First-principles data

Q: What does PBEsol give for LiInTe2 [R-3m]?
A: The lowest q = 0 optical phonon frequency ν_opt (minus sign if imaginary) is 45.86 1/cm.

Task: estimate the LDA result for CaF2-type CoSi2 (+3% uniaxial deformation along [110], cell otherwise fixed).
Answer: lowest q = 0 optical phonon frequency ν_opt (minus sign if imaginary) 310.8 1/cm

Task: estimate the PBE result for LaB6 [Pm-3m].
Answer: lowest q = 0 optical phonon frequency ν_opt (minus sign if imaginary) 182.9 1/cm

Q: What does PET-OMAD-S (machine-learned potential) give for HgInGaTe4 [I-4] ((001) in-plane biaxial strain of +0.75%)?
A: The lowest q = 0 optical phonon frequency ν_opt (minus sign if imaginary) is 40.08 1/cm.

Q: What does MACE-MPA-0 (machine-learned potential) give for VWSe4 [Cmmm]?
A: The lowest q = 0 optical phonon frequency ν_opt (minus sign if imaginary) is 22.42 1/cm.

Task: estimate the r2SCAN result for SiC7 [P-43m] (+2.4% biaxial strain in the (001) plane).
Answer: lowest q = 0 optical phonon frequency ν_opt (minus sign if imaginary) 534.0 1/cm

Q: What does PBEsol give for antiperovskite Li3OBr?
A: The lowest q = 0 optical phonon frequency ν_opt (minus sign if imaginary) is 164.1 1/cm.

Task: estimate the PET-OMAD-S (machine-learned potential) result for In2GaP3 [Imm2] (ε_[010] = -0.8%, uniaxial).
Answer: lowest q = 0 optical phonon frequency ν_opt (minus sign if imaginary) 63.85 1/cm

Task: estimate the MACE-MPA-0 (machine-learned potential) result for Sn2FeNbO6 [P4/mmm].
Answer: lowest q = 0 optical phonon frequency ν_opt (minus sign if imaginary) -198.1 1/cm

Q: What does r2SCAN give for ThTc2Si2 [I4/mmm] ((001) in-plane biaxial strain of +1.6%)?
A: The lowest q = 0 optical phonon frequency ν_opt (minus sign if imaginary) is 74.76 1/cm.

Task: estimate the Stillinger-Weber (force field) result for Cd2STe [P3m1] ((0001) in-plane biaxial strain of +1%).
Answer: lowest q = 0 optical phonon frequency ν_opt (minus sign if imaginary) 71.90 1/cm

Task: estimate the SevenNet-0 (machine-learned potential) result for 2H-GaSb (-1.5% uniaxial deformation along [11-20], cell otherwise fixed).
Answer: lowest q = 0 optical phonon frequency ν_opt (minus sign if imaginary) 46.08 1/cm

Task: estimate the PET-MAD-S 1.6 (machine-learned potential) result for B3PAs2 [Imm2] (+2.4% biaxial strain in the (100) plane, other dimensions held).
Answer: lowest q = 0 optical phonon frequency ν_opt (minus sign if imaginary) 182.6 1/cm

Q: What does PBE give for Ga4N [Pm-3m]?
A: The lowest q = 0 optical phonon frequency ν_opt (minus sign if imaginary) is -130.1 1/cm.

Q: What does PBEsol give for NiSi2 [Fm-3m] (ε_[001] = -1%, uniaxial)?
A: The lowest q = 0 optical phonon frequency ν_opt (minus sign if imaginary) is 310.2 1/cm.

Task: estimate the PET-MAD-S 1.6 (machine-learned potential) result for delta′-LiAl3 [Pm-3m].
Answer: lowest q = 0 optical phonon frequency ν_opt (minus sign if imaginary) 203.8 1/cm

Task: estimate the r2SCAN result for hcp Cu.
Answer: lowest q = 0 optical phonon frequency ν_opt (minus sign if imaginary) 109.3 1/cm

Q: What does CHGNet 0.3.0 (machine-learned potential) give for half-Heusler MgNiBi [F-43m] (at 2 GPa)?
A: The lowest q = 0 optical phonon frequency ν_opt (minus sign if imaginary) is 90.33 1/cm.

Q: What does optB88-vdW give for trigonal Se [P3221] ((0001) in-plane biaxial strain of -0.8%)?
A: The lowest q = 0 optical phonon frequency ν_opt (minus sign if imaginary) is 117.3 1/cm.

Q: What does MACE-MPA-0 (machine-learned potential) give for SnGe9 [R3m]?
A: The lowest q = 0 optical phonon frequency ν_opt (minus sign if imaginary) is 41.32 1/cm.

Task: estimate the PET-MAD-S 1.6 (machine-learned potential) result for LaRhSi3 [I4mm].
Answer: lowest q = 0 optical phonon frequency ν_opt (minus sign if imaginary) 114.0 1/cm

Task: estimate the PBEsol result for La3YN [Pm-3m].
Answer: lowest q = 0 optical phonon frequency ν_opt (minus sign if imaginary) 76.45 1/cm

Task: estimate the MACE-MPA-0 (machine-learned potential) result for SnSi4Ge5 [R3m].
Answer: lowest q = 0 optical phonon frequency ν_opt (minus sign if imaginary) 44.12 1/cm

Q: What does PBEsol give for SiO2 [Fd-3m]?
A: The lowest q = 0 optical phonon frequency ν_opt (minus sign if imaginary) is -87.04 1/cm.

Q: What does LDA give for ScGaN2 [R-3m]?
A: The lowest q = 0 optical phonon frequency ν_opt (minus sign if imaginary) is 140.5 1/cm and the orientationally averaged electronic relative permittivity εr,∞ is 8.897.

Q: What does r2SCAN give for γ′-Ni4N?
A: The lowest q = 0 optical phonon frequency ν_opt (minus sign if imaginary) is 130.3 1/cm.

Q: What does SevenNet-l3i5 (machine-learned potential) give for Heusler VMn2Al [Fm-3m]?
A: The lowest q = 0 optical phonon frequency ν_opt (minus sign if imaginary) is 122.3 1/cm.

Q: What does PBEsol give for B4N3P [Pmm2]?
A: The lowest q = 0 optical phonon frequency ν_opt (minus sign if imaginary) is 322.4 1/cm.

Task: estimate the MACE-MPA-0 (machine-learned potential) result for CuZnSTe [R3m].
Answer: lowest q = 0 optical phonon frequency ν_opt (minus sign if imaginary) 52.23 1/cm

Q: What does rigid-ion Morse (force field) give for SrCaZr2O6 [Imm2]?
A: The lowest q = 0 optical phonon frequency ν_opt (minus sign if imaginary) is 72.12 1/cm.

Q: What does SevenNet-l3i5 (machine-learned potential) give for CoPt2Si6 [P-3m1]?
A: The lowest q = 0 optical phonon frequency ν_opt (minus sign if imaginary) is 39.18 1/cm.

Q: What does MACE-MPA-0 (machine-learned potential) give for CaFe2Se4 [Fd-3m] (remark: not the ground state)?
A: The lowest q = 0 optical phonon frequency ν_opt (minus sign if imaginary) is 60.61 1/cm.